Calculated properties

Task: estimate the r²SCAN result for LuWO₄Cl (P4/nmm, No. 129).
Answer: modulus of rigidity 17 GPa and modulus of elasticity 46 GPa

Q: What does r²SCAN give for Sc₂CuSi₂ (P4/mbm, No. 127)?
A: The D_calc is 4.21 g/cc, the decomposition energy ΔEd (compound minus competing phases) is 74 meV atom⁻¹, the cohesive energy is 4.95 eV/atom and the total density of states (TDOS) at EF is 0.52 per eV per atom.

Task: estimate the a learned potential, on a structure that the potential relaxed and DFT didn't result for BaYO₂ (P4/nmm, No. 129).
Answer: equilibrium volume V0 from ML force field relaxation only (no DFT relaxation) 19.27 A^3/atom, ΔEf with both energy and relaxation from an ML potential instead of DFT -2.937 eV/atom and ΔE_MLIP vs. competing phases (MLIP-relaxed, not DFT-relaxed) 308 meV atom⁻¹

Task: estimate the r²SCAN result for Cu₃Ga (Pmmn, No. 59).
Answer: compression modulus 150 GPa

Q: What does r²SCAN+rVV10 give for La₆XeO₁₂ (R3̄, No. 148)?
A: The m*_DOS,e is 1.84 m₀, the hole density-of-states effective mass is 2.46 m₀, the smallest splitting between the lowest and next conduction bands near the conduction band minimum is 0.87 eV, the m*e along the lightest axis is 1.39 m₀, the heaviest principal electron mass is 3.88 m₀ and the splitting between the spin-up and spin-down conduction band minima is 0.00 eV.

Task: estimate the RPBE result for MgGeV₂O₈ (C2/m, No. 12) (compare: mixture).
Answer: bandgap computed using the RPBE functional 2.72 eV

Q: What does r²SCAN give for Y₅Ge₄Te (Pmmn, No. 59)?
A: The ΔEf is -1.09 eV/atom.

Q: What does r²SCAN, averaged at 300 K, over all directions give for rock-salt BaO?
A: The average effective mass of holes is 1.05 m₀.